Simulation summary

Calculations on the etch step (*O)3SiF + HF(g) + MeOH(g) → (*O)2SiF2 + *OH + CH3OH(g) (HF breaking the Si-O back bond, with MeOH as the proton's relay) on single-silanol-terminated (101) surface of α-cristobalite SiO2 with a hydroxyl density of 4.9 nm⁻² (1.63 nm² surface cell) with HSE06-D3(BJ)//r2SCAN+rVV10 with a CCSD(T) cluster correction (remark: not checked against measurements) yield an energy of co-adsorption of both molecules prior to reaction (exothermic negative) of -1.33 eV, a reaction energy from separated reactants to separated products of 0.25 eV and a reaction energy ΔE_r (free reactants to adsorbed products, desorption excluded) of -0.34 eV.

Calculations on the etch step (*Si)SiF3 + HF(g) + H2O(g) → *SiH + H2O(g) + SiF4(g) (HF breaking the last Si-Si back bond, with H2O as the proton's relay; once the site has reacted with 2 HF) on Si(111) terminated with one H per outermost Si atom (1.15 nm² surface cell) with HSE06-D3(BJ)//r2SCAN+rVV10 (remark: not checked against measurements) yield an E_ads of both molecules together before reaction (negative if bound) of -0.75 eV, an energy of the separated products relative to the separated reactants, at the most favourable site found of -1.55 eV and an energy of the adsorbed products relative to the separated reactants, before desorption of -1.30 eV.